DFT results

Within DD-r2SCAN, Te on O's site in alpha-Al2O3 (R-3c) (net spin 0 μB at charge +6 and 1 μB at charge +5) (remark: it has rearranged away from the named sites; the same atoms are lower as another defect; an unsure charge correction) is found to have a (+6/+5) level relative to the valence band maximum of 2.32 eV and a (+6/+5) level's depth below the conduction band minimum of 7.83 eV.
V(Ca) in fluorite calcium fluoride (total magnetization (μB): 1 for q = -1, 0 for q = -2) was studied in HISS (remark: this method missed its lab check), where its (-1/-2) level relative to the valence band maximum equals 2.39 eV and its (-1/-2) level's depth below the conduction band minimum equals 8.21 eV.
A Li(Be)-v(Be) pair in wurtzite beryllium oxide (lowest-energy structure taken separately for each charge) was studied in DD-r2SCAN (remark: not checked against measurements), where its (0/-1) level relative to the valence band maximum equals 2.71 eV, its rate of change with pressure of ET − EV for the (0/-1) level equals 0 meV/GPa and its pressure coefficient of the (0/-1) transition level relative to the conduction band, as depth below the CBM equals 51 meV/GPa.
Sc on Hf's site next to Si on Hf's site in HfO2 (Pca21) (in its lowest form at each charge) was studied in DD-r2SCAN (remark: not checked against measurements), where its (-1/-2) level relative to the valence band maximum equals 5.47 eV, its rate of change with pressure of ET − EV for the (-1/-2) level equals 41 meV/GPa and its pressure coefficient of the (-1/-2) transition level relative to the conduction band, as depth below the CBM equals -30 meV/GPa.